Simulation summary

* amorphous InGaZnO4 (cooled at 270 K/ps), In atom (bonded to 5 O at 2.13 to 2.21 Å), defect-free, quenched sample 8: LAK on r2SCAN geometries (remark: such values missed their lab check, which had only other elements; a learned potential made the glass; the sign means little, as η is near 1) indium-115 quadrupolar coupling C_Q 235 MHz